Calculated properties

the (11-20) intermetallic FeRh2Ni surface (P-6m2, #187) (film 3.9 angstroms in thickness) was studied in PET-OMat-S (machine-learned potential), where its γ_surf equals 2.25 J/m^2. Within DFT (PBE), a (11-20)-oriented surface of titanium indium carbide (Ti2InC) (P6_3/mmc, #194) (film 7.8 angstroms in thickness) (remark: doubtful: it includes the strain energy of another functional's geometry) is found to have a γ_surf of 2.31 J/m^2.